| compound | space group | case | functional | remark | result |
|---|---|---|---|---|---|
| gas-phase product complex Hf(N(CH3)2)3(NH2NH)·HN(CH3)2 from the protonolysis Hf(N(CH3)2)4 + N2H4 | - | multiplicity: singlet | ωB97X-D3(BJ) | - | entropy change from the isolated reactants at 298 K and 1 bar -192.4 J/(mol K); Hirshfeld charge of the first reactant fragment -0.01 e |
| hydroxylated α-cristobalite SiO2(101) (single silanols, 4.9 OH/nm²) | - | O atom (in C4H10O2Sb; bonded to C and Sb; accepting an H bond from O) of the adsorbed product of the step O-H* + Sb(OEt)3 → O-Sb(OEt)2* + EtOH, θ = 0.61 nm⁻² | PBEsol ΔSCF on r²SCAN+rVV10 geometries | its lab check passed, but had no case like this; the product may have lower forms; less sure, as electrons probably drifted into a level that the hole pulls down | EB(O 1s) (adsorbate-free surface E_vac = 0, calibrated to one experimental line) 537.33 eV; XPS chemical shift of O 1s from the substrate component -0.61 eV |
| NbC | Fm-3m, cubic | Pt diffusion via vacancies, on the Nb sublattice, in a pair with one Nb vacancy | RPBE on r²SCAN geometries | not checked against measurements; the ideal crystal is unstable in this method; activation energies built on it missed their lab check | Em (3D) 3.52 eV; highest saddle-point energy for solute jumps, relative to the most stable solute–vacancy pair 3.52 eV |
| pristine (10-10) face of GaN | - | ordered monolayer of the phosphonic acid C11H23O3P (R-PO(OH)2 → RPO3H* + H*, R = undec-10-enyl, H* on a surface anion), 3.04 molecules/nm², 1 per cell | BEEF-vdW on rev-vdW-DF2 geometries | not checked against measurements; protons moved, so the layer isn't quite the equation's product | monolayer formation energy per molecule from the uncoated substrate and the vapor (negative values favorable) -5.39 eV |
| amorphous indium gallium oxide with an atomic In:Ga ratio of 1:1 | - | Ga atom (bonded to 5 O at 1.89 to 1.98 Å), pristine structure from quench run 7 | HSE06 on r²SCAN geometries | such values missed their lab check; a learned potential made the glass | ⁷¹Ga quadrupole coupling constant (C_Q) 24.5 MHz |
| I transfer from adsorbed SiClI to the Si/Ti-terminated C54-TiSi2(131) surface (unit cell with a < b < c) to give SiCl* and I* | - | - | optB88-vdW//rev-vdW-DF2 | the same calculation in rev-vdW-DF2 missed its lab check; no saddle was found on the path; further bonds break past the saddle | barrier along the proposed path, relative to the adsorbed reactant 0.00 eV |
| pseudomorphic Pd_2ML/Cu(100) surface | - | - | RPBE | the added element's arrangement is assumed | WF 5.02 eV |
| Zn(C2H5)2 adsorbed on the Ru(0001) surface precovered with 5.9 × 10^14 Cl atoms/cm² | - | A = 1.02 nm² | optB88-vdW//rev-vdW-DF2 | the same calculation in rev-vdW-DF2 missed its lab check on clean surfaces; an adsorbed state may be short-lived; only a state on top of the layer, and a chemisorbed one may have been missed | adsorption energy (negative values indicate binding) -0.66 eV |
| a 2-atom Au cluster on Mo(110), with half a layer of O in threefold hollows (2×1) | - | unreacted with the surface | RPBE | the same calculation in r2SCAN+rVV10 missed its lab check | E_upright/heaped − E_flat 0.79 eV |
| α-Al2O3 | R-3c | Ir on Al's site, neutral | PBEsol (partly with r²SCAN force constants) + T-matrix | not checked against measurements | ν_res, lowest resonant scattering frequency of phonons, sharp or broad, from phase shifts 4.5 THz |
| Si substituting for Ti at the Σ3 (112)[1-10] symmetric tilt grain boundary in rock-salt TiN | - | energetically preferred site, 0.88 nm² of boundary area per solute atom | r²SCAN | - | d_min(Si-N) at the Si solute 1.82 Å; d_min(Si-Ti) at the Si solute 2.44 Å; Bader charge on the Si solute atom 1.96 e; atomic volume of the Si solute (Voronoi) 9.6 Å^3 |
| protonolysis channel of the gas-phase ZrF4 + HN(CH3)2 reaction leading to Zr(N(CH3)2)F3 + HF | - | - | ωB97X-D3(BJ) | - | Δ‡S at 298 K and 1 bar (singlet PES, referenced to separated reactants) -134.5 J/(mol K); zero-point vibrational energy contribution to the enthalpy of activation from separated reactants along the singlet path -4.7 kJ/mol |
| Ge–Si bond oxidation in GeH2F-SiH3 (SiGe cluster model) by aqueous H2O2 | - | stepwise oxidation mechanism, 3 additional explicit waters, etchant concentration 1 mol/L | ωB97M-V/SMD//B3LYP-D4 | this method missed its lab check; ωB97M-V's barriers for Ge and SiGe are far above those from measured etch rates | gas-phase electronic term ΔE‡_gas of the Gibbs energy of activation at 25 °C 54.6 kJ/mol; contribution of implicit solvation to the free energy of activation at 25 °C 10.5 kJ/mol; zero-point correction to the Gibbs free energy barrier at 25 °C -2.6 kJ/mol; thermal enthalpy part of the Gibbs energy barrier at 25 °C 1.0 kJ/mol; entropic component of the activation free energy (−TΔS, 25 °C) 45.1 kJ/mol |
| a shorted capacitor of polar (Pca21) ZrO2 (001) between W(110) electrodes | - | 8 cation planes thick, bcc W strained to fit the film, abrupt single-domain model, polarization counted from cubic fluorite, with 1 O added for each outermost cation at its top interface, polarized away from the top interface | RPBE on r²SCAN+rVV10 geometries | the same calculation in HSE06 missed its lab check | conduction-band offset from the electrode Fermi level (P away from the interface) 1.65 eV; n-type Schottky barrier with polarisation pointing towards the interface 1.73 eV; p-type SBH (polarization away from the interface) 2.29 eV; EF − EV at the interface that the polarisation points towards 2.22 eV |
| ordered Hf0.5Zr0.5O2 | Pc, monoclinic | Al substituting for Zr paired with W substituting for Hf (Al_Zr–W_Hf), polar orthorhombic phase, Hf and Zr in alternate (001) planes, charge -1, spin 1, about C1 symmetry, nucleus: O with 1 W at 2.10 Å, 2 Zr at 2.15 to 2.27 Å and 1 Hf at 2.25 Å, 2.1 Å from the atom with the most spin | r²SCAN on HSE06 geometries | - | Voronoi spin population of the atom 0.062 electrons |
| Al | Fm-3m | F-N pair (F off-centre on a vacant Al site and interstitial N), 108-site supercell | PBEsol on rescaled r²SCAN geometries | not checked against measurements; may include binding to the vacancy beside F; the interaction reaches far, so further shells and periodic images may matter | binding energy (most stable structure identified, positive for attraction and negative for repulsion) 0.296 eV |
| amorphous phase of In-Ga-Zn-O with 2:1:3 cation stoichiometry | - | O atom (bonded to 2 In and 1 Zn; 3.98 Å from the defect) at an O vacancy holding one H (charge +1; as H on metal; the missing O was bonded to 2 In and 2 Zn; nearest metals Zn at 2.0 Å, In at 2.1 Å, In at 2.4 Å, Zn at 2.5 Å and Zn at 3.5 Å) | r²SCAN | not checked against measurements; a learned potential made the glass; without the cell's charged background, about 0.2 eV higher per unit of positive charge; with the core hole its sign may differ | O 1s binding energy shift in the initial-state approximation, relative to the O mean in the pristine film -0.48 eV; ΔEB(O 1s, initial state) with respect to the same site in the defect-free cell 0.05 eV |
| aqueous SiF3-OSiH3 + OH⁻ reaction (Si–O cleavage, SiO2 cluster model) | - | no extra explicit H2O, [etchant] = 1 M, associative mechanism | ωB97M-V/SMD//B3LYP-D4 | this method missed its lab check; no saddle was found, so a constrained structure stands in for it; with so few waters the separated reactants lie too high, so the etchant seems too reactive | electronic energy of the first transition state (Si-O bond formation) relative to the separated reactants -13.3 kJ/mol |
| bare silicon (001) surface with a 2×1 reconstruction | - | band of the Ge-N stretch of NH2 bonded to Ge (mixed with the wag of NH2 bonded to Ge; one mode per cell) at the reacting site after the step NH3(g) → NH2* + H* (at neighbouring atoms of two dimers in one row (bare Ge and bare Ge)), simulation cell of 2.4 nm² | rev-vdW-DF2 | the product may have lower forms | average length of the stretching bonds 1.880 Å |
| unpassivated diamond (100) 2×1 with symmetric dimers | - | O atom (in C2H5O; bonded to C, and to C of the surface) of reacted EtOH (split into C2H5O (on C) and H (on C)), θ = 0.99 nm⁻² | HSE06 ΔSCF on r²SCAN+rVV10 geometries | other products may be lower | EB(O 1s) (adsorbate-free surface E_vac = 0, calibrated to one experimental line) 537.85 eV |
| hydroxylated monoclinic HfO2(-111), with 2.3 terminal OH, 2.3 bridging OH and 2.3 H2O per nm² | - | intact adsorbed Hf(NMe2)4, coverage 0.76 per nm² | r²SCAN on r²SCAN+rVV10 geometries | at best metastable, as a reacted form is lower; a bond of the surface opens | vacuum-level shift upon adsorption (vs. the adsorbate-free surface) -0.24 eV |
| bimolecular gas-phase exchange Ru(CH3)Cl3 + Al(CH3)3 → Ru(CH3)2Cl2 + Al(CH3)2Cl | - | - | ωB97X-D3(BJ) | a ground state's spin is unsure | length of the reacting Ru–Cl bond in the first reactant 2.17 Å; Mayer bond order of the reacting Ru-Cl bond in the first reactant 1.06; Hirshfeld stockholder charge of the first reactant's ruthenium atom 0.51 e |
| a shorted capacitor of tetragonal (P4mm) KNbO3 (001) between V(001) electrodes | - | 16 cation planes thick, ending in NbO2 below and KO above, bcc V strained to fit the film, abrupt single-domain model, polarized away from the top interface, planes counted from the interface that the polarization points away from | r²SCAN+rVV10 | not checked against measurements; the electrode is strained by up to 5.8% | out-of-plane polar shift between the cation and anion sublattices at cation layer 13 0.10 Å; out-of-plane polar shift between the cation and anion sublattices at cation layer 14 0.13 Å; out-of-plane polar shift between the cation and anion sublattices at cation layer 15 0.08 Å; out-of-plane polar shift between the cation and anion sublattices at cation layer 16 0.04 Å |
| initially clean amorphous InGaZnO4 in which O is replaced by 2 F, 0.9 per square nanometre | - | recoil ejection of GaF from the surface, kick along the outward normal to the group GaF as a whole with ligands that it shared with its neighbours, which has 3 Ga-O, 1 Ga-F and 1 F-In bonds to the surface and whose Ga lies 1.48 Å below the highest atom, 1.16 nm² cell at 0 K, one trajectory after a recoil of 17.18 eV, the departing fragment being the kicked atoms with any ligands that hung on them, less any that have broken away | r²SCAN molecular dynamics | a learned potential made the glass | sum of the atomic-sphere magnetic moments of the departing fragment at 82.48 fs 0.00 μB; sum of the atomic-sphere magnetic moments of the departing fragment at 103.62 fs 0.00 μB; sum of the atomic-sphere magnetic moments of the departing fragment at 126.56 fs 0.00 μB; sum of the atomic-sphere magnetic moments of the departing fragment at 158.11 fs 0.00 μB; sum of the atomic-sphere magnetic moments of the departing fragment at 191.11 fs 0.00 μB; sum of the atomic-sphere magnetic moments of the departing fragment at 224.11 fs 0.00 μB |
| Al2O3 (amorphous) contacted on both sides by TiN(001) | - | Ti atom (bonded to 5 N at 2.02 to 2.21 Å; 2.2 Å from the defect's centre; in the electrode's outer plane) at an O vacancy (2.2 Å into the amorphous Al2O3 from the electrode's outer plane) in a stack | LAK ΔSCF on r²SCAN geometries | atoms' shifts narrowly missed their lab check; one small model of the interface; the stack has a lower, rebuilt form | Fermi-level-referenced Ti 2p3/2 binding energy (calibrated with one measured line) 455.09 eV; Ti 2p XPS chemical shift from the mean line of the electrode interior in the defect-free stack 0.04 eV |
| bare bixbyite Y2O3(111) | - | C atom (in CH3O; bonded to 3 H and O) of reacted MeOH (split into CH3O (on Y) and H (on O)), coverage 0.52 per nm² | PBEsol ΔSCF on r²SCAN+rVV10 geometries | its lab check passed, but had no case like this; other products may be lower | EB(C 1s) (adsorbate-free surface E_vac = 0, calibrated to one experimental line) 291.20 eV |
| Al on Ga's site near the interface of amorphous Al2O3 on β-Ga2O3(-201) | - | 7.0 Å into the β-Ga2O3 from interface 1 | TASK | one site in one model; shallow levels aren't counted | stable charge across the gap of β-Ga2O3 0.00 e |
| Ni2Al3 | P-3m1, trigonal | Pd diffusion via vacancies, on the Al sublattice, in a pair with one Al vacancy | r²SCAN | in the lowest pair an atom of Ni has filled the Al vacancy and left its own site empty | QTAIM charge of Pd in the ground-state configuration -1.40 e; m_Pd, lowest-energy state 0 μB; relaxation volume Ω_rel of the lowest-energy state -7.5 Å^3; nearest palladium-aluminum separation in the lowest-energy state 2.54 Å; nearest palladium-nickel separation in the lowest-energy state 2.54 Å |
| reactant complex (RC) for the ligand-exchange reaction HfHCl3 + AlH3 → HfH2Cl2 + AlH2Cl in the gas phase | - | multiplicity: singlet | ωB97M-V//ωB97X-D3(BJ) | not checked against measurements | H − H(separated reactants) at 298 K -146.9 kJ/mol |
| BN | F-43m, cubic | Mn substituting for B (Mn_B), charge +1, spin 1/2, about D2d symmetry, nucleus: N with 3 B at 1.55 to 1.57 Å and 1 Mn at 1.75 Å, 1.75 Å from the atom with the most spin, mean of 4 alike | DD-PBE0 on HSE06 geometries | - | isotropic hyperfine parameter A_iso of ¹⁴N -4.44 MHz; axial part b of the ¹⁴N hyperfine interaction (A∥ = a_iso + 2b) -1.64 MHz; Voronoi spin population of the atom -0.018 electrons |
| normal Si-O bond near the interface of a-Al2O3 on a-SiO2 | - | 0.4 Å into the amorphous Al2O3 from interface 1, total charge 0, reaction: Si-O + H2 → Si-H + H-O | HISS | one path at one site in one model; not checked against measurements | reaction energy ΔEr (EFS − EIS) 0.79 eV |
| O vacancy near the interface of orthorhombic HfO2(100) on amorphous SiO2 | - | at a depth of 3.3 Å in amorphous SiO2 from interface 2, 2-fold coordinated by Si | HSE06 | one site in one model | net magnetic moment (spin only) in charge state 0 0.00 μB; closest Si–Si distance across the vacancy at charge 0 2.41 Å |